Crystal	Symmetry	Method	Electronic part of the relative permittivity (εel)	RI	Linear birefringence	sub-bandgap reflectance	Electronic polarisability [Å³ per formula unit]
Ba3Ga3N5	C2/c	DFT-HSE06	5.60	2.37	0.092	0.165	27.7
O24P6Sn4Sr	R-3	DFT-HSE06	2.68	1.64	0.013	0.058	40.0